First-principles data

formula & symmetry & functional & net magnetization [μB/atom] \\
\hline
Cu3SnBr2F6 & C2/m, No. 12 & r2SCAN & 0.08 \\
ordered Hf1.5Ti0.5Sb & Immm, No. 71 & r2SCAN & 0.00 \\